When tetragonal HfSiS [No. 129] is calculated with r2SCAN, the electric field gradient Vzz at Hf is -2.37 ×10²¹ V/m², the ηQ(Hf) is 0.00, the size of the Hf NMR quadrupolar coupling CQ is 193 MHz, the highest nuclear quadrupole resonance frequency of hafnium is 41.5 MHz, the electric field gradient Vzz at Si is -4.52 ×10²¹ V/m² and the ηQ(Si) is 0.00.
We ran r2SCAN+rVV10 on rhombohedral Ba8Pt3P [No. 166] and found that its 5p-projected electron count per Ba site in the occupied bands is 6.0, its occupied Ba 5p band center relative to the Fermi level is -14.20 eV, its 5d-projected electron count per Pt site in the occupied bands is 9.5, its occupied Pt 5d band center relative to the Fermi level is -3.04 eV, its 3p-projected electron count per P site in the occupied bands is 5.0 and its occupied P 3p band center relative to the Fermi level is -2.01 eV.
We ran r2SCAN+rVV10 on GaSnCl3 [R-3] and found that its electron band mass is 0.92 m_e.
We ran r2SCAN on monoclinic Y2ScIr2 [No. 12] and found that its reflectance (λ = 450 nm) is 47 %, its reflectance (λ = 550 nm) is 51 %, its reflectance (λ = 633 nm) is 53 % and its reflectance (λ = 650 nm) is 53 %.
We ran r2SCAN on cubic HfPdAuZn [No. 216] and found that its 3d-projected electron count per Zn site in the occupied bands is 10 and its occupied Zn 3d band center relative to the Fermi level is -7.54 eV.
We ran r2SCAN+rVV10 on Tl2Tm2PaS6 [C2/m] and found that its effective electron mass in the b direction is 1.5 m_e, its electron effective mass along [100] is 1.7 m_e and its electron effective mass perpendicular to the ab plane is 2.4 m_e.
When Ba(N3)Cl [P21/m] is calculated with r2SCAN, the electric field gradient Vzz at Ba is -2.15 ×10²¹ V/m², the ηQ(Ba) is 0.32, the size of the Ba NMR quadrupolar coupling CQ is 12.2 MHz, the highest nuclear quadrupole resonance frequency of barium is 6.23 MHz, the electric field gradient Vzz at Cl is -0.99 ×10²¹ V/m² and the ηQ(Cl) is 0.92.
When Ag3IrF6 [P21/c] is calculated with r2SCAN, the elastic stiffness C11 is 71.7 GPa, the elastic stiffness C12 is 72.2 GPa, the elastic stiffness C13 is 50.1 GPa, the elastic stiffness C22 is 84.1 GPa, the elastic stiffness C23 is 53.1 GPa and the elastic stiffness C33 is 56.4 GPa.
We ran r2SCAN+rVV10 on Tl3InO3 [P21/m] and found that its calculated direct band gap with SOC is 1.48 eV.
We ran r2SCAN on tetragonal Ni3As [No. 82] and found that its calculated VBM–CBM gap is 0.00 eV.
We ran r2SCAN on orthorhombic NaLi2GaSb2 [No. 26] and found that its energy separation between the two highest valence bands is 0.06 eV.
When cubic MnRuPdGa [No. 216] is calculated with r2SCAN, the 3d-projected electron count per Mn site in the occupied bands is 5.5, the occupied Mn 3d band center relative to the Fermi level is -2.95 eV, the 4d-projected electron count per Ru site in the occupied bands is 7.6, the occupied Ru 4d band center relative to the Fermi level is -2.16 eV, the 4d-projected electron count per Pd site in the occupied bands is 9.3 and the occupied Pd 4d band center relative to the Fermi level is -3.84 eV.
We ran r2SCAN+U on triclinic MnInCr2O6 [No. 1] and found that its hole mass mh at 12 degrees from [10−1] is 2.5 m_e and its hole mass mh at 20 degrees from [1−11] is 17 m_e.
We ran r2SCAN on Mg5Au4Ge [P4/mmm] and found that its reflectance (λ = 450 nm) is 83 %, its reflectance (λ = 550 nm) is 89 %, its reflectance (λ = 633 nm) is 88 % and its reflectance (λ = 650 nm) is 88 %.
When SrCaNi4Ge2 [P-6m2] is calculated with r2SCAN, the Fermi-level density of states is 0.55 per eV per atom.
We ran r2SCAN+U on cubic K4SrNp3O12 [No. 229] and found that its formation enthalpy is -2.84 eV atom⁻¹.